* tetragonal IrNi3Y2P4 in No. 115: DFT-r2SCAN elastic constant (C11) 231 GPa, elastic constant (C12) 123 GPa, elastic constant (C13) 125 GPa, elastic constant (C33) 277 GPa, elastic constant (C44) 86.7 GPa, elastic constant (C66) 26.2 GPa
* hexagonal Sn2In3RhSr3 in No. 189: DFT-r2SCAN absorption of a small sphere in water (400 to 700 nm) 17 μm²/μm³, absorption of a small sphere in water (700 to 1350 nm) 5.1 μm²/μm³
* triclinic CrZnSiO5 in No. 2: r2SCAN+U hole mass (at 11° from c) 1.4 m_e, hole mass (at 8° from a) 3.0 m_e, hole mass (at 4° from the normal to the ac plane) 4.0 m_e
* orthorhombic CrBa2F6 in No. 64: DFT-HSE06 calculated least direct gap 4.18 eV
* orthorhombic Ga2ZnZr2 in No. 43: DFT-r2SCAN volume 17.9 Å³/atom
* triclinic AuSeO3 in No. 2: r2SCAN+rVV10 elastic constant (C45) -2.3 GPa, elastic constant (C46) 0.5 GPa, elastic constant (C56) 12.0 GPa
* Pd8Cu2Si in C2/m: DFT-r2SCAN resistivity times mean free path along worst axis 22.8 ×10⁻¹⁶ Ω m²
* La6SbSe3S2 in C2/m: r2SCAN+rVV10 elastic constant (C11) 170 GPa, elastic constant (C12) 23.4 GPa, elastic constant (C13) 29.2 GPa, elastic constant (C22) 124 GPa, elastic constant (C23) 75.9 GPa, elastic constant (C33) 116 GPa